Calculations on MgNiO2 (space group P4/m) with HSE06 hybrid DFT yield an ion-clamped dielectric constant of 3.98, a frequency of the softest optical mode at the Brillouin-zone center of 191 1/cm and a wavenumber of the highest vibrational mode at the Brillouin zone center with TO–LO splitting of 658 1/cm. Calculations on O$_{10}$Si$_2$SnSr$_2$Zr (space group No. 14) with HSE06 hybrid DFT yield an ion-clamped dielectric constant of 3.17, a frequency of the softest optical mode at the Brillouin-zone center of 39 1/cm and a wavenumber of the highest vibrational mode at the Brillouin zone center with TO–LO splitting of 988 1/cm. With r2SCAN meta-GGA, we obtain for CeO$_{16}$ThTi$_6$ (space group No. 8) an ion-clamped dielectric constant of 5.80, a frequency of the softest optical mode at the Brillouin-zone center of 51 1/cm and a wavenumber of the highest vibrational mode at the Brillouin zone center with TO–LO splitting of 904 1/cm. With HSE06 hybrid DFT, we obtain for O$_5$Sc$_2$Zr (space group No. 63) an ion-clamped dielectric constant of 3.69, a frequency of the softest optical mode at the Brillouin-zone center of 119 1/cm and a wavenumber of the highest vibrational mode at the Brillouin zone center with TO–LO splitting of 838 1/cm. Calculations on NdThGeTaO8 (space group I-4) with r2SCAN meta-GGA yield an ion-clamped dielectric constant of 4.21, a frequency of the softest optical mode at the Brillouin-zone center of 69 1/cm and a wavenumber of the highest vibrational mode at the Brillouin zone center with TO–LO splitting of 836 1/cm. With HSE06 hybrid DFT, we obtain for HfLuO$_6$Ta (space group No. 7) an ion-clamped dielectric constant of 4.19, a frequency of the softest optical mode at the Brillouin-zone center of 50 1/cm and a wavenumber of the highest vibrational mode at the Brillouin zone center with TO–LO splitting of 862 1/cm. With r2SCAN meta-GGA, we obtain for BaO$_6$PaTa (space group No. 149) an ion-clamped dielectric constant of 3.76, a frequency of the softest optical mode at the Brillouin-zone center of 78 1/cm and a wavenumber of the highest vibrational mode at the Brillouin zone center with TO–LO splitting of 725 1/cm. Calculations on NdYAl2O6 (space group P21/m) with r2SCAN meta-GGA yield an ion-clamped dielectric constant of 4.03, a frequency of the softest optical mode at the Brillouin-zone center of 104 1/cm and a wavenumber of the highest vibrational mode at the Brillouin zone center with TO–LO splitting of 767 1/cm.